Computed values

formula & system & theory & remark & log10 of the net rate per site in s⁻¹, ignoring competing reactions (150 °C) & log10 of the net rate per site in s⁻¹, ignoring competing reactions (250 °C) & log10 of the net rate per site in s⁻¹, ignoring competing reactions (350 °C) \\
\hline
amorphous SiO$_2$ surface bearing 4.1 OH groups per nm² & reaction O-H* + Hf(MeCp)2Me2 → O-Hf(MeCp)2Me* + CH4 (Hf(MeCp)2Me2 = dimethylbis(methylcyclopentadienyl)hafnium) at a full inhibitor layer of bis(dimethylamino)dimethylsilane (bound by SiMe2(NMe2)2 + H* → SiC4H12N* + C2H7N; 2.1 per nm²), less one molecule per cell,, A = 1.45 nm², P = 10 Pa & transition-state theory on optB88-vdW//r²SCAN+rVV10 & not checked against measurements; one patch of a glass that a learned potential made; the reference layer relaxed to a lower form; the slab has a lower form; with estimated vibrations & 0.6 & 0.0 & -0.4 \\